Simulation summary

formula & case & theory & remark & result \\
\hline
amorphous SiO2 with 4.1 OH per nm² & etch step (*O)3SiF + HCOOH(g) → (*O)2SiF(OCHO) + *OH (HCOOH breaking the Si-O back bond), at the Si that starts bonded to F at 1.59, O at 1.60, O at 1.61 and O at 1.63 Å, whose 1.63 Å bond breaks, 1.45 nm² cell & HSE06-D3(BJ)//r2SCAN+rVV10 with a ωB97M-V cluster correction & r2SCAN+rVV10 missed its lab check on barriers; one patch of a glass that a learned potential made; one site of one small amorphous model; the reference surface relaxed to a lower form; the surface is metastable, as it has a lower form & ΔE‡ relative to the adsorbed reactants 1.27 eV; transition-state energy minus the sum of the isolated reactant energies 0.47 eV; reverse barrier height 1.33 eV \\
otherwise hydrogen-covered silicon (110) surface & reaction Ga(CH3)3(g) → Ga(CH3)2* + CH3* (dissociative adsorption) at two bonded surface atoms (bare Si and bare Si), 1.25 nm² slab cell & HSE06-D3(BJ)//r2SCAN+rVV10 & r2SCAN+rVV10 missed its lab check on barriers; the saddle may be that of another motion & forward reaction barrier from the adsorbed state 0.01 eV; ΔE‡ measured from the infinitely separated reactants -0.76 eV; E_a,rev (from an intermediate) 2.23 eV; overall activation energy, largest rise from any state to a later one 0.01 eV \\
β-phase Si₃N₄(0001) with surface group densities of 6.0 nm⁻² (NH₂) and 6.0 nm⁻² (NH) & reaction N-H* + SiMe3(NHSiMe3) → N-SiMe3* + SiMe3(NH2) (first ligand exchange), 1.50 nm² slab cell & ωB97M-V//r2SCAN+rVV10 with a CCSD(T) cluster correction & r2SCAN+rVV10 missed its lab check on barriers & forward reaction barrier from the adsorbed state 2.19 eV; ΔE‡ measured from the infinitely separated reactants 1.50 eV; E_b,rev referenced to the adsorbed products 2.23 eV; E_a,overall incl. desorption (largest energy increase from any state to a later one) 2.19 eV \\
clean Si(001)-2×1, with its top layer of Ge & reaction SiH3CH3(g) → SiH2CH3* + H* (dissociative adsorption) at the two atoms of one dimer (bare Ge and bare Ge), 2.36 nm² cell & HSE06-D3(BJ)//r2SCAN+rVV10 & r2SCAN+rVV10 missed its lab check on barriers & forward reaction barrier from the adsorbed state 0.69 eV; ΔE‡ measured from the infinitely separated reactants 0.06 eV; activation energy of the reverse reaction 1.83 eV; overall activation energy, largest rise from any state to a later one 0.69 eV \\